Simulation summary

Calculations on Pd$_4$In$_3$Sb (#65) with r2SCAN yield an energy of formation of -0.32 eV per atom.

Calculations on PbHg$_5$S$_6$ (#156) with PBEsol (remark: doubtful) yield an energy of formation of -0.19 eV per atom.

Calculations on AgHgAl$_2$O$_4$ (#187) with r2SCAN yield an energy of formation of -2.14 eV per atom.

With MS-B86bl, we obtain for In6AlP5Sb2 (R3m) an energy of formation of -0.16 eV per atom.

With HSE06, we obtain for TaFePd$_4$ (#65) (remark: doubtful: it includes the strain energy of another functional's geometry) an energy of formation of -0.42 eV per atom.

With rSCAN, we obtain for BaPbHgO2Cl2 (Cm) (remark: doubtful: it includes the strain energy of another functional's geometry) an energy of formation of -1.76 eV per atom.

Calculations on FeIrNiGa (#216) with SevenNet-0 (machine-learned potential) yield an energy of formation of -0.30 eV per atom.

With LDA, we obtain for MnInAsSe (#160) (remark: not the ground state; doubtful: it includes the strain energy of another functional's geometry) an energy of formation of 0.01 eV per atom.

With LDA, we obtain for K$_2$AuAgTe$_2$ (#12) an energy of formation of -0.46 eV per atom.

Calculations on ScPt5In2 (I4/mmm) with PET-OMat-S (machine-learned potential) yield an energy of formation of -0.69 eV per atom.

With PBEsol, we obtain for TiAu$_2$Ag$_6$ (#12) an energy of formation of -0.08 eV per atom.

With HSE06, we obtain for FeIr$_2$Al$_4$ (#131) (remark: doubtful: it includes the strain energy of another functional's geometry) an energy of formation of -0.64 eV per atom.

Calculations on Sr$_2$OsZnO$_6$ (#12) with r2SCAN yield an energy of formation of -2.15 eV per atom.

With LAK, we obtain for HfTi2PdNi3As4 (Pm) (remark: doubtful: it includes the strain energy of another functional's geometry) an energy of formation of -0.67 eV per atom.

Calculations on InMoIr2 (P4/mmm) with optB88-vdW (remark: doubtful: it includes the strain energy of another functional's geometry) yield an energy of formation of -0.17 eV per atom.

With PET-OMat-S (machine-learned potential), we obtain for Hf2Ti4PtSb (Pm) an energy of formation of -0.46 eV per atom.

With PET-OMAD-S+D3(BJ) (machine-learned potential), we obtain for ScInS$_3$ (#36) an energy of formation of -1.33 eV per atom.

With SevenNet-l3i5 (machine-learned potential), we obtain for Au$_2$AgIn (#139) an energy of formation of -0.14 eV per atom.

Calculations on GdAuAl4Ge2 (R-3m) with r2SCAN yield an energy of formation of -0.51 eV per atom.

With LDA, we obtain for In$_6$GaSb$_7$ (#146) an energy of formation of -0.10 eV per atom.

With AM05, we obtain for Ti$_6$C$_5$Se (#12) (remark: doubtful: it includes the strain energy of another functional's geometry) an energy of formation of -0.83 eV per atom.

With r2SCAN, we obtain for Mn$_2$Rh$_3$As (#164) an energy of formation of -0.45 eV per atom.

Calculations on Zr$_3$Ru$_3$Ge$_2$Si (#189) with HSE06 yield an energy of formation of -1.04 eV per atom.

Calculations on Fe$_2$PtAlC (#123) with LDA (remark: doubtful) yield an energy of formation of -0.16 eV per atom.

Calculations on K2NaLaF6 (P4/mbm) with SCAN (remark: doubtful: it includes the strain energy of another functional's geometry) yield an energy of formation of -3.50 eV per atom.

With PBEsol, we obtain for SrAg2GeS4 (Pmn21) an energy of formation of -0.72 eV per atom.

Calculations on KInSe$_2$ (#166) with RPA@r2SCAN (remark: doubtful: it includes the strain energy of another functional's geometry) yield an energy of formation of -1.04 eV per atom.

Calculations on UGa (Cmmm) (started as Cmmm) with MACE-MPA-0 (machine-learned potential) yield an energy of formation of 0.07 eV per atom.

With WC, we obtain for Mn$_5$Fe$_4$Pd (#123) an energy of formation of 0.10 eV per atom.

Calculations on LiBaSbICl$_5$ (#1) with SCAN (remark: doubtful: it includes the strain energy of another functional's geometry) yield an energy of formation of -1.75 eV per atom.

With HSE06, we obtain for Mg$_2$LuSbO$_6$ (#146) an energy of formation of -2.62 eV per atom.

Calculations on MgAg$_2$MnO$_4$ (#10) with PBEsol yield an energy of formation of -1.44 eV per atom.